Ir4In3Sn3 (P2/m) by DFT (LDA) => D(E) averaged from about 0.2 eV below to about 0.2 eV above E_F 0.394 states/eV per atom
CsSbF4 (C2) by DSH => calculated minimum vertical band gap 8.024 eV